zinc beryllium selenide (ZnBe₄Se₅) (space group I4̄)
functional: DFT-r2SCAN
density: 4.53 g/cm3
ΔE vs. competing phases: 10 meV/atom
E_coh per atom: 3.84 eV atom⁻¹

CaGe₂F₆ (space group P4₂/m)
functional: DFT-PBE
density: 2.13 g/cm3
E_coh per atom: 4.53 eV atom⁻¹

barium calcium arsenide (BaCa₂As₂) (space group P3̄m1)
functional: PBEsol, harmonic
minimum PBEsol ω_opt at Γ (< 0 if imaginary): 76 cm⁻¹
PBEsol maximum zone-center phonon frequency without the nonanalytic term: 205 cm⁻¹
lowest cell-doubling zone-boundary phonon frequency from PBEsol (imaginary frequencies given as negative): 49 cm⁻¹
largest imaginary phonon frequency from PBEsol (shown as negative, 0 if none): 0 cm⁻¹
ω_max (PBEsol phonons): 233 cm⁻¹
average phonon frequency (PBEsol): 132 cm⁻¹

KBi₂O₃Cl (space group P6mm)
functional: r2SCAN+rVV10
ΔH_f: -1.47 eV atom⁻¹

Na₂LiPO₄ (space group Pna2₁)
functional: DFT-r2SCAN
electronic contribution to the dielectric constant from r2SCAN: 2.27

sodium iron oxide (Na₂FeO₃) (space group Fddd)
functional: r2SCAN+U
average volume per atom: 10.7 Å^3/atom

lithium strontium antimonide (Li₂SrSb₂) (space group P4/nmm)
functional: r2SCAN+rVV10
average volume per atom: 24.6 Å^3/atom

lead platinum oxide (Pb₂PtO₆) (space group Pmn2₁)
functional: DFT-r2SCAN
ΔH_f: -0.77 eV atom⁻¹

cesium thallium fluoride (CsTl₃F₄) (space group Cm)
functional: DFT-r2SCAN
ΔE vs. competing phases: 12 meV/atom

niobium sulfide (NbS₄) (space group C2/m), spin-unpolarized
functional: HSEsol
average volume per atom: 25.1 Å^3/atom

C₂HN₃Cl₄ (space group P2₁/m)
functional: r2SCAN+D3
ΔH_f: -0.05 eV atom⁻¹

cesium palladium bromide (CsPdBr₃) (space group P6₃/mmc)
functional: r2SCAN+rVV10
average volume per atom: 30.6 Å^3/atom

KRh2B2 (space group Fddd)
functional: DFT-r2SCAN
ΔH_f: -0.24 eV atom⁻¹

manganese indium phosphide (MnIn₃P₄) (space group I4̄2m)
functional: DFT-r2SCAN
maximum atomic magnetic moment μ_max: 3.74 Bohr magnetons
saturation magnetic polarisation J_s: 0.24 T
magnitude of the spin polarization at the Fermi level: 100 %
energetic preference for ferromagnetism over the lowest-lying alternative ordering: 53 meV per magnetic atom

cubic SrCuO₃
functional: DFT-r2SCAN
remark: the magnetic order is undecided
magnetization M: 0.07 μ_B/atom

Cs2PbO3 (space group Cmcm)
functional: DFT-r2SCAN
density: 6.37 g/cm3
ΔE vs. competing phases: -59 meV/atom
E_coh per atom: 3.47 eV atom⁻¹